Calculated properties

compound, symmetry, system, method, energy of formation [eV per atom], lab value
Ca2MnN2, No. 12, -, r²SCAN, -0.95, -
Hg3ZnTe4, I-42m, -, r2SCAN+rVV10, -0.25, -
TlLa16In14IrO48, No. 2, -, r2SCANh, -2.75, -
BaTaN2, No. 11, -, r2SCAN+rVV10, -1.26, -
CaO2 (calcium peroxide), No. 58, -, r2SCAN+rVV10, -2.15, CaO2 (I4/mmm): formation enthalpy = -157.5 kcal/mol
Pd2Mo5N3, P3m1, no spin, r²SCAN, -0.34, -
AlWO4, No. 12, -, HSE06, -2.52, -
Ag5Hg2In5(SO4)12, No. 10, -, HSE06, -1.30, -
Mn3V3O8, No. 13, -, r²SCAN, -2.38, -
Au2InAl2Sn, No. 129, -, r²SCAN, -0.31, -
cubic zirconium oxysulfide, -, -, r²SCAN, -2.80, -
RbCuPtS3, No. 162, -, r²SCAN, -0.68, -
TaMoC, No. 157, -, r²SCAN, -0.42, -
HfRe2N6, C2/c, -, r2SCAN+rVV10, -0.37, -
Cs2AgAu2, No. 64, -, r2SCAN+rVV10, -0.18, -
Sr4AgO4(O2), C2/c, -, r²SCAN, -2.18, -